DFT results

| crystal | space group | method | result |
|---|---|---|---|
| Cu3 Ni1 | Cmmm | DFT (r2SCAN) | average on-site IFC (Ni) 139 N/m; average on-site IFC (Cu) 136 N/m |
| Ce1 Li8 O6 | R$\bar{3}$ | DFT (r2SCAN) | average on-site IFC (Li) 82 N/m; average on-site IFC (Ce) 353 N/m; average on-site IFC (O) 143 N/m |
| Al1 B4 Bi1 Ga2 O12 | C2 | DFT (r2SCAN) | average on-site IFC (Bi) 190 N/m; average on-site IFC (Ga) 285 N/m; average on-site IFC (Al) 278 N/m; average on-site IFC (B) 619 N/m; average on-site IFC (O) 353 N/m |
| Al1 O5 Ti1 Y1 | Pbam | DFT (r2SCAN) | average on-site IFC (Y) 210 N/m; average on-site IFC (Al) 320 N/m; average on-site IFC (Ti) 482 N/m; average on-site IFC (O) 237 N/m |
| monoclinic lutetium(III) oxide | C2/m | DFT (r2SCAN) | average on-site IFC (Lu) 258 N/m; average on-site IFC (O) 181 N/m |
| Ge3 Hf5 | P6$_{3}$/mcm | DFT (r2SCAN) | average on-site IFC (Hf) 179 N/m; average on-site IFC (Ge) 165 N/m |
| B1 Cu2 Ga1 S4 | I$\bar{4}$ | DFT (r2SCAN) | average on-site IFC (Cu) 72 N/m; average on-site IFC (Ga) 184 N/m; average on-site IFC (B) 209 N/m; average on-site IFC (S) 200 N/m |
| copper ditelluride (CuTe$_{2}$) | Pa$\bar{3}$ | DFT (r2SCAN) | average on-site IFC (Cu) 38 N/m; average on-site IFC (Te) 78 N/m |
| tetraboron carbide (B$_{4}$C) | Cm | DFT (r2SCAN) | average on-site IFC (B) 394 N/m; average on-site IFC (C) 513 N/m |
| monoclinic potassium holmium tungstate | - | DFT (r2SCAN) | average on-site IFC (K) 40 N/m; average on-site IFC (Ho) 220 N/m; average on-site IFC (W) 825 N/m; average on-site IFC (O) 262 N/m |
| tetraindium tritelluride (In$_{4}$Te$_{3}$) | Pnnm | r2SCAN+rVV10 | average on-site IFC (In) 75 N/m; average on-site IFC (Te) 76 N/m |
| Cu1 H2 O12 Se4 Sr2 | P$\bar{1}$ | DFT (r2SCAN) | average on-site IFC (Sr) 101 N/m; average on-site IFC (Cu) 229 N/m; average on-site IFC (H) 248 N/m; average on-site IFC (Se) 555 N/m; average on-site IFC (O) 257 N/m |
| Ag2 S2 Se1 Sn1 | Cmc2$_{1}$ | r2SCAN+rVV10 | average on-site IFC (Ag) 48 N/m; average on-site IFC (Sn) 200 N/m; average on-site IFC (Se) 107 N/m; average on-site IFC (S) 129 N/m |
| K2NiF4-type dibarium stannate | - | DFT (r2SCAN) | average on-site IFC (Ba) 107 N/m; average on-site IFC (Sn) 411 N/m; average on-site IFC (O) 144 N/m |
| Al2 B2 F2 O6 Sn1 | I4$_{1}$/amd | DFT (r2SCAN) | average on-site IFC (Al) 355 N/m; average on-site IFC (Sn) 163 N/m; average on-site IFC (B) 668 N/m; average on-site IFC (O) 390 N/m; average on-site IFC (F) 169 N/m |
| B3 Ba2 O9 Sc1 Zn1 | P$\bar{1}$ | DFT (r2SCAN) | average on-site IFC (Ba) 105 N/m; average on-site IFC (Zn) 173 N/m; average on-site IFC (Sc) 263 N/m; average on-site IFC (B) 611 N/m; average on-site IFC (O) 307 N/m |
| Mn1 Nb3 S6 | P6$_{3}$22 | DFT (r2SCAN) | average on-site IFC (Mn) 79 N/m; average on-site IFC (Nb) 278 N/m; average on-site IFC (S) 175 N/m |
| F1 In1 O3 Se1 | P$\bar{1}$ | DFT (r2SCAN) | average on-site IFC (In) 272 N/m; average on-site IFC (Se) 549 N/m; average on-site IFC (O) 240 N/m; average on-site IFC (F) 103 N/m |
| Mn1 O3 Rb2 | Cmcm | r2SCAN+U | average on-site IFC (Rb) 49 N/m; average on-site IFC (Mn) 450 N/m; average on-site IFC (O) 172 N/m |
| Al1 Cu1 S1 Se1 | Cc | DFT (r2SCAN) | average on-site IFC (Cu) 62 N/m; average on-site IFC (Al) 184 N/m; average on-site IFC (Se) 156 N/m; average on-site IFC (S) 170 N/m |
| Ti3Si2 | P4/mbm | DFT (r2SCAN) | average on-site IFC (Ti) 177 N/m; average on-site IFC (Si) 195 N/m |
| betaI-lithium cobalt orthosilicate | - | r2SCAN+U | average on-site IFC (Li) 77 N/m; average on-site IFC (Co) 212 N/m; average on-site IFC (Si) 721 N/m; average on-site IFC (O) 287 N/m |
| BaMg3GeN4 | Cm | DFT (r2SCAN) | average on-site IFC (Ba) 104 N/m; average on-site IFC (Mg) 181 N/m; average on-site IFC (Ge) 344 N/m; average on-site IFC (N) 206 N/m |
| P12 Ru4 Th1 | Im$\bar{3}$ | DFT (r2SCAN) | average on-site IFC (Th) 86 N/m; average on-site IFC (Ru) 340 N/m; average on-site IFC (P) 215 N/m |
| CaCd2Sb2 | P-3m1 | r2SCAN+rVV10 | average on-site IFC (Ca) 49 N/m; average on-site IFC (Cd) 62 N/m; average on-site IFC (Sb) 97 N/m |
| sodium metaphosphate (NaPO$_{3}$) | P$\bar{1}$ | DFT (r2SCAN) | average on-site IFC (Na) 57 N/m; average on-site IFC (P) 1036 N/m; average on-site IFC (O) 383 N/m |
| Al7 In1 N8 | Cm | DFT (r2SCAN) | average on-site IFC (In) 339 N/m; average on-site IFC (Al) 331 N/m; average on-site IFC (N) 327 N/m |
| Li1 S6 Ti3 | P$\bar{3}$m1 | r2SCAN+rVV10 | average on-site IFC (Li) 34 N/m; average on-site IFC (Ti) 137 N/m; average on-site IFC (S) 136 N/m |
| FeSc2VO6 | P1 | r2SCAN+U | average on-site IFC (Fe) 159 N/m; average on-site IFC (Sc) 239 N/m; average on-site IFC (V) 361 N/m; average on-site IFC (O) 193 N/m |
| alpha-sodium trioxovanadate(V) | C2/c | DFT (r2SCAN) | average on-site IFC (Na) 51 N/m; average on-site IFC (V) 796 N/m; average on-site IFC (O) 261 N/m |
| neptunium(III) iodide (NpI$_{3}$) | Cmcm | r2SCAN+rVV10 | average on-site IFC (Np) 97 N/m; average on-site IFC (I) 59 N/m |
| Al2 Bi1 Ga1 S6 | C2/c | r2SCAN+rVV10 | average on-site IFC (Bi) 117 N/m; average on-site IFC (Ga) 180 N/m; average on-site IFC (Al) 198 N/m; average on-site IFC (S) 139 N/m |